First-principles data

We ran DD-PBE0 on HSE06 geometries on substitutional Ir (Ir<sub>Si</sub>) in Si (elemental silicon) (charge 0, spin 1/2, about C3v symmetry, nucleus: Si with 4 Si at 2.35 to 2.36 Å, 3.95 Å from the atom with the most spin, mean of 3 alike) and found that its net spin on the atom (in its Voronoi cell) is 0.044 electrons.

When a vacant Si site next to an interstitial H atom (Vac<sub>Si</sub>–H<sub>i</sub>) in 4H-carborundum (space group No. 186) (4H polytype, charge -1, spin 1, on the hexagonal site of Si, about C3v symmetry, nucleus: Si with 4 C at 1.83 to 1.90 Å, 1.83 Å from the atom with the most spin, mean of 3 alike) is calculated with HSE06, the net spin on the atom (in its Voronoi cell) is 0.001 electrons, the net s spin on the atom (in its PAW sphere) is -0.003 electrons, the net p spin on the atom (in its PAW sphere) is -0.006 electrons and the net d spin on the atom (in its PAW sphere) is 0.006 electrons.

We ran HSE06 on a Sn-for-Hf substitution (Sn<sub>Hf</sub>) in monoclinic hafnium(IV) oxide (space group No. 14) (charge -1, spin 1/2, about C1 symmetry, nucleus: Hf with 7 O at 2.06 to 2.23 Å, 4.0 Å from the atom with the most spin, mean of 2 alike) (remark: this charge is never the stable one) and found that its net spin on the atom (in its Voronoi cell) is 0.009 electrons and its net d spin on the atom (in its PAW sphere) is 0.009 electrons.